Calculated properties

MoReS4, sheet by PW91+SOC → DOS within ~0.2 eV of EF 0.546 states/eV per atom